Computed values

[r2SCAN+rVV10] clean Si(001)-2×1, reaction SnH4(g) → SnH3* + H* (dissociative adsorption) at the two atoms of one dimer (bare Si and bare Si), 2.36 nm² cell: d_Sn-Si (new bond, final state) = 2.57 Å, d_H-Si (new bond, final state) = 1.49 Å
[r2SCAN on HSE06 geometries] low quartz (SiO2), magnesium-nitrogen pair (Mg_{Si}–N_{O}), charge +2, spin 1/2, about C1 symmetry, nucleus: O with 1 N at 1.47 Å, 1 Si at 1.70 Å and 1 Mg at 2.00 Å, 1.47 Å from the atom with the most spin (remark: in a test radical the isotropic part was over 25% off the all-electron value): ¹⁷O A_iso = -14.7 MHz, ¹⁷O anisotropic HFCC A_aniso (A∥ = A_iso + 2A_aniso) = -11.3 MHz
[r2SCAN ΔSCF] amorphous InGaZnO4 (cooled at 3 K/ps), Ga atom (with a share of the trapped electrons; neighbours O at 1.82, 1.91 and 1.92 Å; nearest metal Zn at 2.34 Å; 4.51 Å from the defect) at interstitial H (charge -1; as a hydroxyl; nearest metals Ga at 2.4 Å, Zn at 2.5 Å, Ga at 2.5 Å, Zn at 2.7 Å and Zn at 2.8 Å) (remark: not checked against measurements; a learned potential made the glass; it may ionize in a larger cell; metals trap two of the electrons, and in HSE06 such forms are almost never as stable as charge +1; includes a lasting rearrangement of the glass; without the cell's charged background, about 0.2 eV higher per unit of positive charge): gallium 2p core-level binding energy minus its mean value in the film without defects = -1.09 eV
[DFT-r2SCAN] amorphous indium gallium oxide with an atomic In:Ga ratio of 1:2, In atom (bonded to 5 O; to 6 O without the defect; 2.46 Å from the defect) at an O vacancy (charge +2; the missing O was bonded to 2 In and 2 Ga; nearest metals In at 2.1 Å, Ga at 2.4 Å, Ga at 2.5 Å, In at 2.5 Å and Ga at 3.6 Å) (remark: such values missed their lab check, which had only other elements; a learned potential made the glass; the sign means little, as η is near 1): ¹¹⁵In nuclear quadrupole coupling constant (C_Q) = 242 MHz, asymmetry ηQ of the quadrupole coupling tensor = 0.94
[r2SCAN+rVV10] hydroxylated monoclinic HfO2 (-111) slab, 2.3 terminal OH and 2.3 bridging OH per nm², 3.1 OH per nm² replaced by F, reaction OH(surface) + 1/2 F2(g) → F(surface) + 1/2 O2(g) + 1/2 H2(g), 1.31 nm² cell (remark: not checked against measurements): average ΔE of reaction over the coverage range from zero to the present coverage = -0.80 eV
[r2SCAN+rVV10] bare molybdenum(110), tricarbonyl(cycloheptatriene)molybdenum adsorbed on a full inhibitor layer of bis(dimethylamino)dimethylsilane (bound by SiMe2(NMe2)2 → SiC6H17N2* + ½ H2; 2.0 per nm²), 1.54 nm² cell (remark: it binds more strongly between the inhibitors): minimum interatomic distance between O of the adsorbed molecule and H of the inhibitor layer = 2.41 Å, Δz of the precursor's Mo from the undisturbed layer's top heavy atom, positive above it = 2.0 Å, net Bader charge of the adsorbed molecule = -0.38 e
[scalar-relativistic r2SCAN] Se + Zr system (two neutral atoms in free space), lowest electronic state found, the interaction energy over the bare nuclei's repulsion (remark: not checked against measurements): Coulomb screening function at an internuclear distance of 0.7 Å = 0.0233, Coulomb screening function at an internuclear distance of 0.8 Å = 0.0163, Coulomb screening function at an internuclear distance of 0.9 Å = 0.0118
[harmonic transition-state theory on optB88-vdW//rev-vdW-DF2] H-transfer step from adsorbed CH3N(CH2)CH3 to the W(110) surface, CH3N(CH2)CH3* → CH3N(CH)CH3* + H* (remark: the same calculation in rev-vdW-DF2 missed its lab check on barriers): log10(kf/s⁻¹) at 200 °C = 8.3, log10(kf/s⁻¹) at 300 °C = 9.2, log10(kf/s⁻¹) at 400 °C = 9.8, log10(k_rev/s⁻¹) at 300 °C, per site at unit coverages = 4.4
[PBE0-D3(BJ)] gaseous SbBr2: coordination bond length Sb-Br, central atom to ligand = 2.489 Å, IAO charge on the central Sb = 0.55 e, Bader charge of the central Sb atom = 0.92 e
[HSE06 on r2SCAN geometries] amorphous In-Ga-Zn oxide (In:Ga:Zn = 2:1:1), O atom (bonded to 3 In at 2.07 to 2.11 Å), defect-free, quenched sample 3 (remark: such values missed their lab check; a learned potential made the glass): C_Q(¹⁷O) = 4.01 MHz
[LAK on r2SCAN geometries] InP (F-43m) with Mg on 6.25% of the In sites (1.2×10²¹ cm⁻³), periodic array of neutral dopants, at the undoped r2SCAN+rVV10 lattice, no spin-orbit coupling (remark: not checked against measurements): E_VBM − EF of the pure host at equal hole concentration with a homogeneous compensating background charge = 0.256 eV
[harmonic transition-state theory on optB88-vdW//rev-vdW-DF2] reaction Cu(dmap)* + H* → Cu* + Hdmap* on Al-terminated θ-CuAl2(001), Hdmap: 1-dimethylamino-2-propanol, dmap: 1-dimethylamino-2-propoxide (remark: the same calculation in rev-vdW-DF2 missed its lab check on barriers; the surface itself rearranges; the saddle is only one stage's, and another may be higher; DFT didn't follow the whole path): log10(k_rev/s⁻¹) at 300 °C, per site at unit coverages = 9.2
[DFT-r2SCAN] (011) TB in MnP-type NiSi (remark: not checked against measurements): work of separation of the interface = 3.16 J/m^2
[r2SCAN+rVV10] one Ta atom on free-standing monolayer h-BN with a single B vacancy, where it lands (remark: this method missed its lab check): normal distance to the central plane of the 2D layer = 1.34 Å
[rev-vdW-DF2] reaction Ru(EtCp)(dmpd)* + O* → Ru(dmpd)* + cyclo[C(CH2CH3)(O)CHCHCHCH]* on Ru(10-15), dmpd: 2,4-dimethylpentadienyl (remark: the saddle is only one stage's, and another may be higher; a lower path, on which other bonds change too, may exist; the barrier may be far too high, as the path may not begin at the reactant's lowest pose; DFT didn't follow the whole path): length of the breaking Ru-C bond in the transition state = 2.83 Å, C–O distance in the transition state, forming bond = 1.44 Å, imaginary frequency of the transition state (magnitude, rigid slab) = 70 cm^-1, net Bader charge of the adsorbate at the transition state = -0.75 e, ΔE_ZPE‡ for the forward reaction = -0.02 eV
[r2SCAN ΔSCF on r2SCAN+rVV10 geometries] bare monoclinic ZrO2(-111), surface O atom (bonded to O and 3 Zr; 2.5 Å below the adsorbate-free surface's top heavy atom; O-O 1.48 Å, O-Zr 2.21 to 2.28 Å) beside reacted F2 (split into 2 × F (on Zr)), coverage 0.75 per nm² (remark: its lab check passed, but had no case like this; other products may be lower; less sure, as electrons probably drifted into a level that the hole pulls down): O 1s XPS peak position on a binding-energy scale zeroed at the adsorbate-free surface's vacuum level and calibrated with one measured line = 537.69 eV, ΔBE(O 1s) vs. the substrate peak = 2.54 eV, final-state contribution to the O 1s core-level shift relative to the substrate peak = 0.15 eV
[transition-state theory with Eckart tunneling on r2SCAN-D4//ωB97X-D3(BJ)] the gas-phase abstraction CoCl2 + H → CoCl + HCl (remark: not checked against measurements; in ωB97M-V at 300 °C it's limited by collisions, so only an upper bound; overstated, as the saddle lies below the reactants): log10 k at 100 °C (high-pressure limit, k in cm³ molecule⁻¹ s⁻¹) = -8.7, log10 k at 200 °C (high-pressure limit, k in cm³ molecule⁻¹ s⁻¹) = -8.6, log10 k at 300 °C (high-pressure limit, k in cm³ molecule⁻¹ s⁻¹) = -8.6, log10 k at 400 °C (high-pressure limit, k in cm³ molecule⁻¹ s⁻¹) = -8.5
[HSE06 on r2SCAN geometries] amorphous In-Ga-Zn-O (In:Ga:Zn = 4:1:1), In atom (bonded to 6 O; 3.93 Å from the defect) at interstitial H (charge +1; as a hydroxyl; nearest metals Ga at 2.4 Å, In at 2.7 Å, In at 2.7 Å, Ga at 2.9 Å and Ga at 3.1 Å) (remark: such values missed their lab check, which had only other elements; a learned potential made the glass; the sign means little, as η is near 1): ¹¹⁵In nuclear quadrupole coupling constant (C_Q) = 154 MHz
[DFT-HSE06] I-for-Se substitution in a freestanding monolayer of InSe (remark: a carrier spreads over the cell; such sites, shapes and spins missed their lab check): N_↑ − N_↓ (q = 0) = 1 μB, nearest-neighbor I–In distance in charge state 0 = 2.99 Å, Bader partial charge on the I atom, cell charge 0 = -0.45 e
[B3LYP-D4/C-PCM with no outer waters] aqueous-phase [Bi(C2H5NO2)(OH)(H2O)3]2+, distorted pentagonal pyramidal, singlet, ligand bound by 2 carboxyl O, protonated at amine N; ligand, in any protonation state: glycinate: max. harmonic vib. freq. = 3813 cm^-1
[DFT-r2SCAN] amorphous In-Ga-Zn oxide (In:Ga:Zn = 3:1:1), In atom (bonded to 5 O; 3.61 Å from the defect) at an O vacancy (charge +2; the missing O was bonded to 1 In and 2 Ga; nearest metals Ga at 2.0 Å, In at 2.1 Å, Ga at 2.3 Å, Zn at 2.7 Å and In at 3.4 Å) (remark: not checked against measurements; a learned potential made the glass; without the cell's charged background, about 0.2 eV higher per unit of positive charge; with the core hole its sign may differ): initial-state In 1s core-level binding energy shift relative to the In average in the defect-free film = 0.36 eV, change in the atom's initial-state In 1s binding energy on introducing the defect = -0.10 eV
[transition-state theory on RPBE with r2SCAN+rVV10's prefactor] a single Co adatom at an A step (with a square microfacet) of Al(111) (remark: the same calculation in r2SCAN+rVV10 missed its lab check on barriers; the adatom is metastable, as it's lower once it enters or rearranges the surface): hopping rate per path for step descent at 25 °C = 0.082 s⁻¹, hopping rate per path for step descent at 100 °C = 44 s⁻¹, hopping rate per path for step descent at 250 °C = 58000 s⁻¹, hopping rate per path for step descent at 400 °C = 3.1e+06 s⁻¹
[r2SCAN+rVV10] β-Si3N4(0001) with 6.0 × 10¹⁴ Cl/cm² and 6.0 × 10¹⁴ NH/cm², etch step (*N)2(*NH)SiCl + HF(g) + NH3(g) → (*N)2(*NH)SiF + HCl(g) + NH3(g) (HF replacing Cl, with NH3 as the proton's relay), 1.50 nm² cell: outward surface dipole change per cell from before to after the step, with any gas-phase product removed = 0.00 e Å
[DFT-r2SCAN] amorphous In-Ga-Zn-O (In:Ga:Zn = 3:1:2), Zn atom (bonded to 4 O; to 5 O without the defect; 3.70 Å from the defect) at an O vacancy holding one H (charge -1; as H on metal; the missing O was bonded to 3 In and 1 Zn; nearest metals In at 1.7 Å, In at 2.1 Å, In at 2.5 Å, In at 2.7 Å and Zn at 3.7 Å) (remark: not checked against measurements; a learned potential made the glass; it may ionize in a larger cell; metals trap two of the electrons, and in HSE06 such forms are almost never as stable as charge +1; without the cell's charged background, about 0.2 eV higher per unit of positive charge; with the core hole its sign may differ): initial-state Zn 1s core-level binding energy shift relative to the Zn average in the defect-free film = -0.18 eV, change in the atom's initial-state Zn 1s binding energy on introducing the defect = 0.02 eV
[harmonic transition-state theory on rev-vdW-DF2] reaction Ti(CH3NCH2)(N(CH3)2)2(Cp)* → Ti(N(CH3)2)2(Cp)* + CH3NCH2* on Si-terminated C49-TiSi2(021) (axes a < c < b) (remark: this method missed its lab check on barriers): log10(kf/s⁻¹) at 200 °C = 1.7, log10(kf/s⁻¹) at 300 °C = 3.6, log10(kf/s⁻¹) at 400 °C = 4.9, log10(k_rev/s⁻¹) at 300 °C, per site at unit coverages = -3.6
[r2SCAN+rVV10] w-GaN:Gd with Gd at 16.7% of cation sites, (0001) film at +2% biaxial strain, one quasi-random Ga40Gd8N48 cell, uniform polarization reversal through the layered hexagonal structure (remark: this method missed its lab check; real films switch at far lower fields): intrinsic switching field from the maximum slope of the energy path, forward = 32.0 MV/cm, Ec,int from the path's maximum slope, backward direction = 32.1 MV/cm
[r2SCAN + one-dimensional multiphonon theory with HSE06 coupling] 4H-SiC, substitutional selenium on the carbon site (Se_{C}), on the hexagonal site of C, net spin 1 μB at charge +1 and 0 μB at charge 0 (remark: near or past the s-wave limit, so it only shows fast capture; such values missed their lab check badly, and real capture can be far faster): direct multiphonon-emission cross section for conduction-band electron capture at 300 K, q = +1 = 3.3e-13 cm²
[HSE06 (relaxed in HSE06)] N_O in amorphous In-Ga-Zn-O (In:Ga:Zn = 10:1:1), at an O site originally bonded to Ga at 1.87 Å, In at 2.19 Å, In at 2.31 Å (remark: a learned potential made the glass; not checked against measurements, and a related check on crystals missed; one site in one model): ΔE_rxn of O vacancy filling (½N2 reference, charge 0 → -1, EF = EC, negative when favored) = 0.49 eV, ΔE_rxn of O vacancy filling (½N2 reference, charge +2 → -1, EF = EC, negative when favored) = 1.33 eV
[TASK] face-centered cubic Au (remark: not checked against measurements): product of bulk resistivity and electron mean free path, ρ₀λ, for constant mean free path = 8.50 ×10⁻¹⁶ Ω m²
[r2SCAN ΔSCF on r2SCAN+rVV10 geometries] bare TiN(100) surface, N atom (in C9H24HfN3; bonded to 2 C and Hf) of the adsorbed product of the step Hf(NEtMe)4 → Hf(NEtMe)3* + NEtMe*, coverage 0.86 per nm² (remark: not checked against measurements; the product may have lower forms): initial-state part of the N 1s shift (relative to N bonded to 2 C and Hf in gaseous Hf(NEtMe)4, after adding the adsorbate-free surface's work function) = 0.80 eV
[PBEsol + Boltzmann transport with a constant mean free path] B2 ScRu (Pm-3m), r2SCAN structure (remark: not checked against measurements): transverse ordinary magnetoresistance Δρ/ρ0 (three-axis mean, B × mean free path = 100 T·nm) = 0.71 %, transverse ordinary magnetoresistance Δρ/ρ0 (three-axis mean, B × mean free path = 1000 T·nm) = 21 %, orbital Δρ∥/ρ0 averaged over three axes at Bℓ = 100 T·nm = 0.20 %, orbital Δρ∥/ρ0 averaged over three axes at Bℓ = 1000 T·nm = 6.3 %
[rev-vdW-DF2//r2SCAN+rVV10] clean (111) surface of Rh, reaction F* + BF2* → BF3 (ligand's removal by a reducing agent's fragment; following BF3 → BF2* + F*; the grafted B is bonded to two Rh of the surface), 0.99 nm² cell (remark: not checked against measurements; its electronic state is in doubt; r2SCAN+rVV10's magnetism here may be an artefact): ΔE to the non-interacting products (reaction energy) = -0.78 eV, energy change of reaction up to the adsorbed products = -0.96 eV, ΔE_des of the gaseous product = 0.18 eV